Simulation summary

Compound & Symmetry & System & Functional & Remark & Solution energy E_sol (elemental solute reference) [eV] \\
\hline
intermetallic SrCuSn₂ & Cmcm, orthorhombic & dilute Al impurity & r2SCAN & it replaces Sn; with a chemical potential of -0.27 eV for the replaced atom & -0.10 \\